DFT results

When interstitial O in amorphous In-Ga oxide (In:Ga = 1:5) (at a site where it rests at charge 0 as a peroxide ion, with O bonded to Ga at 1.91 Å, Ga at 2.04 Å, and O bonded to Ga at 2.08 Å, Ga at 2.21 Å) is calculated with r2SCAN (remark: a learned potential made the glass; not checked against measurements, and a related check on crystals missed; one site in one model; includes a lasting rearrangement of the glass), the transition level (−2/0) above Ev is 1.08 eV.

When Be_Al in alpha-Al2O3 [R-3c] is calculated with HSE06 (remark: a charge may not be stable; the carriers may be the host's own; the host's gap may be too narrow; not checked against measurements), the donor level (0/+1) above Ev is 0.81 eV and the donor ionization energy (0/+1) is 7.30 eV.

We ran HISS on Ir on Ga's site in CuAu-I ordered InGaAs2 [P-4m2] (net spin 0 μB at charge +2 and 1 μB at charge +1) (remark: this method missed its lab check) and found that its double donor level (+1/+2) above Ev is 0.05 eV and its double donor level (+1/+2) below Ec is 0.90 eV.

When the (V_N + C_N) complex in beta-Si3N4 (lowest-energy configuration for each charge state) is calculated with DD-r2SCAN (remark: not checked against measurements), the acceptor ionization energy (−1/0) is 4.06 eV, the pressure coefficient of the energy separation from the VBM up to the (0/-1) level is 1 meV/GPa and the pressure coefficient of EC − ε(0/-1) is 13 meV/GPa.

We ran DD-RSH-CAM on Ga_Zr in ordered Hf0.5Zr0.5O2 [P-1] (atomically ordered alloy) (remark: a charge may not be stable; the carriers may be the host's own; this method missed its lab check) and found that its double acceptor level (−2/−1) above Ev is 6.14 eV, its double acceptor level (−2/−1) below Ec is 0.37 eV, its triple acceptor level (−3/−2) above Ev is 6.17 eV and its triple acceptor level (−3/−2) below Ec is 0.34 eV.

When C on Si's site next to interstitial F in diamond cubic Si [Fd-3m] (in its lowest form at each charge) is calculated with HSE06, the transition level (−1/+1) above Ev is 0.86 eV, the pressure coefficient of the energy separation from the VBM up to the (+1/-1) level is -19 meV/GPa and the pressure coefficient of EC − ε(+1/-1) is 2 meV/GPa.

When In substituting for Bi in free-standing monolayer BiOCl is calculated with HSE06 (remark: one charge is never the lowest in HSE06 (negative U); such values missed their lab check), the acceptor ionization energy (−1/0) is 3.49 eV, the acceptor level (−1/0) below Ec is 0.27 eV, the ε(0/-1) vs. vacuum is -4.68 eV, the double acceptor level (−2/−1) above Ev is 3.05 eV, the double acceptor level (−2/−1) below Ec is 0.72 eV and the ε(-1/-2) vs. vacuum is -5.13 eV.

When a vacancy of S in free-standing monolayer WSSe (Janus 2H) is calculated with dielectric-dependent range-separated hybrid r2SCAN (remark: a charge is only barely stable; such values missed their lab check), the donor level (0/+1) above Ev is 0.05 eV, the donor ionization energy (0/+1) is 2.72 eV and the ε(+1/0) vs. vacuum is -6.07 eV.

When W-substitutional Ag in freestanding ML 2H-WS2 is calculated with HSE06 (remark: such values missed their lab check), the donor level (0/+1) above Ev is 0.46 eV, the donor ionization energy (0/+1) is 1.90 eV, the ε(+1/0) vs. vacuum is -5.65 eV, the acceptor ionization energy (−1/0) is 1.53 eV, the acceptor level (−1/0) below Ec is 0.83 eV and the ε(0/-1) vs. vacuum is -4.59 eV.

When Sn on Mo's site beside a vacancy of S in free-standing monolayer 2H-MoS2 is calculated with r2SCAN+rVV10 (remark: such values missed their lab check), the donor level (0/+1) above Ev is 0.09 eV, the donor ionization energy (0/+1) is 1.68 eV, the ε(+1/0) vs. vacuum is -6.07 eV, the acceptor ionization energy (−1/0) is 0.97 eV, the acceptor level (−1/0) below Ec is 0.80 eV and the ε(0/-1) vs. vacuum is -5.19 eV.

When Se on As's site in zinc-blende InAs [F-43m] is calculated with r2SCAN+rVV10 with HSE06 band edges + a hydrogenic model with r2SCAN's band mass (remark: spin-orbit coupling matters here, and is left out; this method missed its lab check), the donor level (0/+1) above Ev is 0.42 eV and the donor ionization energy (0/+1) is 0.00 eV.

We ran HSE06 on substitutional defect Se_S in an unsupported 1T-HfS2 sheet one monolayer thick (remark: the defect holds the carrier little better than the perfect sheet does; such values missed their lab check) and found that its transition level (0/+2) above Ev is -0.14 eV, its transition level (0/+2) below Ec is 2.32 eV and its ε(+2/0) vs. vacuum is -7.19 eV.

When Cu_i in B-Nb2O5 [C2/c] is calculated with r2SCAN with HSE06 band edges (remark: a lower state may be missing; less sure for a partly filled d or f shell; an unsure finite-size correction; the carriers may be the host's own; a charge may not be stable; the host's gap is unsure), the transition level (+4/+5) above Ev is 0.36 eV and the transition level (+4/+5) below Ec is 3.70 eV.

We ran DD-RSH-CAM on Ca_Si in ordered Ge0.25Si0.75 [P-4m2] (ordered alloy, Wyckoff 2g, site coordination 2 Si + 2 Ge, d_avg = 2.38 Å) (remark: may be too deep; this method missed its lab check) and found that its acceptor ionization energy (−1/0) is 0.42 eV and its acceptor level (−1/0) below Ec is 0.47 eV.

We ran r2SCAN+rVV10 + SOC on N substituting for Si in free-standing monolayer MoSi2N4 (remark: an unsure charge correction; such values missed their lab check) and found that its double acceptor level (−2/−1) above Ev is 1.96 eV, its double acceptor level (−2/−1) below Ec is -0.06 eV and its ε(-1/-2) vs. vacuum is -3.51 eV.

When Sb on Se's site in free-standing monolayer 2H-WSe2 is calculated with rev-vdW-DF2 (remark: such values missed their lab check), the donor level (0/+1) above Ev is -0.25 eV, the donor ionization energy (0/+1) is 1.85 eV, the ε(+1/0) vs. vacuum is -5.56 eV, the acceptor ionization energy (−1/0) is 0.52 eV, the acceptor level (−1/0) below Ec is 1.08 eV and the ε(0/-1) vs. vacuum is -4.79 eV.

When Cu_Y in cubic Y2O3 (substitutional site 8a, coordination number 6 with O ligands, mean bond length at the site 2.28 Å) is calculated with HSE06 (remark: less sure for a partly filled d or f shell; the host's gap may be too narrow; this method missed its lab check), the acceptor ionization energy (−1/0) is 1.56 eV, the acceptor level (−1/0) below Ec is 4.10 eV, the double acceptor level (−2/−1) above Ev is 3.35 eV and the double acceptor level (−2/−1) below Ec is 2.31 eV.

We ran r2SCAN+rVV10 on Ge replacing B next to a vacant N site in a free-standing h-BN monolayer (remark: such values missed their lab check) and found that its double donor level (+1/+2) above Ev is -1.57 eV, its ε(+2/+1) vs. vacuum is -7.61 eV, its donor level (0/+1) above Ev is 0.35 eV, its ε(+1/0) vs. vacuum is -5.69 eV, its acceptor ionization energy (−1/0) is 4.25 eV and its ε(0/-1) vs. vacuum is -1.79 eV.

We ran HSE06 on Pd_Zn in zincite (ZnO) (N↑ − N↓ equivalent to 2 μB at q = +2 and 3 μB at q = +1) and found that its double donor level (+1/+2) above Ev is 0.10 eV and its double donor level (+1/+2) below Ec is 2.44 eV.

We ran DD-r2SCAN on V_O in hexagonal La2O3 [P-3m1] (O site with 4 La ligands, mean bond length 2.39 Å, net spin moment 0 μB when the charge is +2 and 1 μB when it is +1, metastable geometry at charge +1) and found that its double donor level (+1/+2) above Ev is 4.17 eV and its double donor level (+1/+2) below Ec is 1.86 eV.

When V_O in sinoite (Si2N2O) (N↑ − N↓ equivalent to 1 μB at q = +1 and 0 μB at q = 0) is calculated with HISS (remark: one charge is never the lowest (negative U); this method missed its lab check), the donor level (0/+1) above Ev is 1.54 eV and the donor ionization energy (0/+1) is 5.89 eV.

When C on O's site in ferroelectric LiNbO3 [R3c] is calculated with HSE06 (remark: the host's gap is unsure), the transition level (−2/+4) above Ev is 3.59 eV and the transition level (−2/+4) below Ec is 1.64 eV.

When Ir on Zr's site in ZrO2 [Pca21] is calculated with G0W0@r2SCAN + r2SCAN relaxation energies (remark: spin-orbit coupling matters here, and is left out; less sure for a partly filled d or f shell; the host's gap may be too narrow; not converged with the cell's size; not checked against measurements), the acceptor ionization energy (−1/0) is 2.64 eV and the transition level (−3/−1) above Ev is 4.01 eV.

We ran HSE06 on B_O in Dy2O3 [Ia-3] (remark: an unsure finite-size correction; the host's gap may be too narrow; 4f levels left out) and found that its transition level (+4/+5) above Ev is 2.40 eV and its transition level (+4/+5) below Ec is 3.07 eV.